Computed values

## FeTiLa2O6 [Fm-3m]
PET-OMat-S (machine-learned potential) results
G_VRH: 74.60 GPa
polycrystalline Young's modulus (Hill): 192.2 GPa
c11: 274.9 GPa
c12: 89.56 GPa
c44: 64.50 GPa
VRH Poisson's ratio: 0.288

## CrNbCN [P3m1]
MACE-MPA-0 (machine-learned potential) results
G_VRH: 114.0 GPa
polycrystalline Young's modulus (Hill): 296.8 GPa
c11: 376.6 GPa
c12: 144.5 GPa
c13: 196.8 GPa
c33: 437.2 GPa

## Al5P2As3 [R3m]
PET-OMat-S (machine-learned potential) results
G_VRH: 42.51 GPa
polycrystalline Young's modulus (Hill): 106.8 GPa
c11: 136.8 GPa
c12: 44.81 GPa
c13: 36.17 GPa
c33: 147.5 GPa

## GaY2N3 [P-3m1], at 10 GPa
DFT (r2SCAN) results
G_VRH: 90.22 GPa
polycrystalline Young's modulus (Hill): 238.3 GPa
c11: 360.7 GPa
c12: 173.4 GPa
c13: 132.5 GPa

## Bi4Pd4SrBa [C2/m]
PET-OMAD-S (machine-learned potential) results
G_VRH: 19.09 GPa
polycrystalline Young's modulus (Hill): 51.86 GPa

## Ga2PAs [R3m], on the lattice of In2PAs
GFN1-xTB (tight binding) results
G_VRH: 25.26 GPa
polycrystalline Young's modulus (Hill): 58.09 GPa
c11: 62.47 GPa
c12: 11.80 GPa
c13: 8.53 GPa
c33: 66.06 GPa

## Zr4S7Se [R3m]
PET-MAD-S 1.6 (machine-learned potential) results
G_VRH: 28.31 GPa
polycrystalline Young's modulus (Hill): 69.53 GPa
c11: 82.29 GPa
c12: 23.37 GPa
c13: 20.16 GPa
c33: 91.44 GPa

## NiPd4PtSi3 [Pm]
SevenNet-0 (machine-learned potential) results
remark: doubtful: it relaxed to a cell whose proportions differ from the given one's by over 8%
G_VRH: 19.54 GPa
polycrystalline Young's modulus (Hill): 56.46 GPa